Calculated properties

## Bi2Se3 (C2/m), holes
r²SCAN + spin-orbit coupling results
remark: The undoped crystal's own electrons and holes change the coefficient by 10 μV/K or more up to 10¹⁹ per cm³ at 600 K and up to 10²⁰ at 900 K, and the second set's often at heavier doping and lower temperature too. Those values, of which some even have their sign reversed, hang on the gap, and on giving electrons and holes the same relaxation time. r2SCAN usually makes a gap too narrow. HSE06 gives these bands a gap of 0.57 eV
highest power factor over relaxation time (300 K): 14 ×10¹⁰ W/(m K² s)
highest power factor over relaxation time (600 K): 34 ×10¹⁰ W/(m K² s)
highest power factor over relaxation time (900 K): 48 ×10¹⁰ W/(m K² s)

## ordered In<sub>0.5</sub>Al<sub>0.5</sub>N (Pna2<sub>1</sub>, No. 33), mobile holes (h⁺)
r²SCAN + spin-orbit coupling results
highest power factor over relaxation time (300 K): 17 ×10¹⁰ W/(m K² s)
highest power factor over relaxation time (600 K): 40 ×10¹⁰ W/(m K² s)
highest power factor over relaxation time (900 K): 53 ×10¹⁰ W/(m K² s)

## BaSnGe<sub>3</sub>O<sub>9</sub> (P-6c2, No. 188), mobile holes (h⁺)
HSE06 + spin-orbit coupling results
highest power factor over relaxation time (300 K): 10 ×10¹⁰ W/(m K² s)
highest power factor over relaxation time (600 K): 13 ×10¹⁰ W/(m K² s)
highest power factor over relaxation time (900 K): 13 ×10¹⁰ W/(m K² s)

## CsAl(SO<sub>4</sub>)<sub>2</sub> (cesium aluminum sulfate) (P-3m1, No. 164), conduction-band electrons
r²SCAN + spin-orbit coupling results
highest power factor over relaxation time (300 K): 3.0 ×10¹⁰ W/(m K² s)
highest power factor over relaxation time (600 K): 8.3 ×10¹⁰ W/(m K² s)
highest power factor over relaxation time (900 K): 15 ×10¹⁰ W/(m K² s)